Simulation summary

crystal, symmetry, system, functional, remark, result
C₂Si, "P3m1, #156", ε_biax = -1.2% in the (0001) plane, PW91, -, calculated bandgap energy 1.22 eV
Li4TiH4, I4/m, -, PBEsol, -, density 1.513 g/cc; cell parameter a 6.799 Å; mean Ti-site bond distance (CN = 4) 1.957 Å
InGaBAs₃, "P3m1, #156", -, PBEsol, -, mean atomic volume 21.3 Å³/atom
Sr₂SnFeO₆, "Fm3̄m, #225", -, AM05, doubtful: it includes the strain energy of another functional's geometry, ΔHf -2.02 eV per atom
AgSbTi₂O₆, "R3, #146", -, PBE+U, -, mean atomic volume 13.9 Å³/atom
Bi₂In₂SeTe₅, -, isolated sheet, PW91, -, calculated minimum vertical band gap 0.621 eV
CuYS₂, "I4̄2d, #122", -, PBE, -, ΔHf -1.22 eV per atom
Co₁₀B₄CTe, "I422, #97", ε_biax = -3% in the (001) plane, PBE, -, cell parameter a 5.202 Å; lattice constant c 10.76 Å; density 8.807 g/cc; average nearest-neighbor distance 2.029 Å; minimum first-shell coordination distance d_min of C 2.074 Å; maximum first-shell bond length around carbon 2.074 Å
HoOs₂Sn₂, "I4/mmm, #139", -, PBEsol, -, ΔHf 0.11 eV per atom
YSc4AlN6, P4mm, -1% biaxial strain in the (001) plane, PBEsol, -, cell parameter a 3.157 Å; lattice constant c 13.55 Å; density 4.669 g/cc; average nearest-neighbor distance 2.134 Å; minimum first-shell coordination distance d_min of Sc 2.053 Å; maximum first-shell bond length around scandium 2.308 Å
GeSiN₂O, "Cm, #8", "+3% strain along the [010] axis, no transverse cell relaxation", PBE, -, hole effective mass mh* harmonically averaged over directions 2.232 m_e; tension-positive uniaxial stress 7.390 GPa
LaCoNi₂B, "Imma, #74", -, PBE, -, ΔHf -0.37 eV per atom